Computed values

NdHo3S6 (P21/m)
functional: r2SCAN
bulk modulus: 79 GPa